Calculated properties

PBE+D3(BJ) run on HfZr2SSe5 [Cm, #8] (remark: doubtful: the gap is so narrow that the bands may be inverted) finished: hole effective mass (harmonic mean over directions) = 0.418 mₑ
PBE+D3(BJ) run on Bi2SeS2 [Pm], sheet, 1 layer finished: hole effective mass (harmonic mean over directions) = 0.694 mₑ
DFT (LDA) run on B2O3 [R-3c, #167] (remark: doubtful) finished: hole effective mass (harmonic mean over directions) = 1.918 mₑ
DFT (LDA) run on Y4S5O [P21212] finished: hole effective mass (harmonic mean over directions) = 1.034 mₑ
r²SCAN+D3(BJ) run on WSeTe [P63mc], sheet, 1 layer finished: hole effective mass (harmonic mean over directions) = 0.499 mₑ
DFT (LDA) run on ZrSSe [C2/m], sheet, 2 layers finished: hole effective mass (harmonic mean over directions) = 0.204 mₑ
DFT-PBEsol run on LuNbO4 [P21, #4] (remark: doubtful) finished: hole effective mass (harmonic mean over directions) = 2.075 mₑ
DFT-PBEsol run on CaBaZr2O6 [Amm2, #38] (remark: doubtful) finished: hole effective mass (harmonic mean over directions) = 2.239 mₑ
rev-vdW-DF2 run on GeBiSbTe4 [R3m, #160], sheet, layer count 2 finished: hole effective mass (harmonic mean over directions) = 0.289 mₑ
PBEsol+D3 run on In2TeSe [P63mc], sheet, 2 layers finished: hole effective mass (harmonic mean over directions) = 1.731 mₑ
PBE+D3(BJ) run on Hf3S5Te [R3, #146] finished: hole effective mass (harmonic mean over directions) = 0.401 mₑ
DFT-PBE run on InAlO3 [R32, #155] (remark: doubtful) finished: hole effective mass (harmonic mean over directions) = 1.867 mₑ
DFT-PBE run on SnSi2Ge3 [Imm2, #44] (remark: doubtful: the gap is so narrow that the bands may be inverted) finished: hole effective mass (harmonic mean over directions) = 0.047 mₑ
rev-vdW-DF2 run on BiSbSeTe2 [Pm, #6], sheet, layer count 2 (remark: doubtful) finished: hole effective mass (harmonic mean over directions) = 0.647 mₑ
PBEsol+D3 run on PbSnI4 [P2/m, #10] finished: hole effective mass (harmonic mean over directions) = 0.672 mₑ
DFT-PBEsol run on AlIn4GaN6 [Cm, #8] finished: hole effective mass (harmonic mean over directions) = 0.246 mₑ, mixing enthalpy with respect to P31m Al5GaN6 and P31m In5GaN6 = 0.497 meV/atom
r²SCAN+D3(BJ)-ATM run on ScSbTe3 [P2/m, #10] (remark: doubtful) finished: hole effective mass (harmonic mean over directions) = 0.284 mₑ
mBJ run on Sc3Ga2N5 [I4/mmm] finished: hole effective mass (harmonic mean over directions) = 0.405 mₑ
DFT-PBEsol run on Al4GaAs5 [Cm, #8] finished: hole effective mass (harmonic mean over directions) = 0.193 mₑ
DFT-PBEsol run on Al6SbP2As3 [P31m] finished: hole effective mass (harmonic mean over directions) = 0.321 mₑ, arithmetic mean of the Voigt and Reuss shear moduli = 37.75 GPa, Hill-averaged Young's modulus = 96.64 GPa, highest zone-center phonon frequency of the computed cell = 425.4 cm^-1, mixing enthalpy with respect to P3m1 Al2PAs and P3m1 Al2SbAs = -6.071 meV/atom, polycrystalline Poisson's ratio ν (Hill average) = 0.280
DFT-r2SCAN run on Ga2Al3PSb4 [R3m, #160] finished: hole effective mass (harmonic mean over directions) = 0.148 mₑ
DFT-PBEsol run on K4I3Cl [Im-3m, #229] finished: hole effective mass (harmonic mean over directions) = 0.742 mₑ, arithmetic mean of the Voigt and Reuss shear moduli = 7.90 GPa, Hill-averaged Young's modulus = 20.30 GPa, single-crystal elastic constant C11 = 37.49 GPa, single-crystal elastic constant C12 = 4.81 GPa, single-crystal elastic constant C44 = 4.63 GPa
DFT-r2SCAN run on La2Zr2O7 pyrochlore (remark: doubtful) finished: hole effective mass (harmonic mean over directions) = 0.827 mₑ
DFT (LDA) run on WSSe [P-3m1], sheet, 2 layers finished: hole effective mass (harmonic mean over directions) = 0.824 mₑ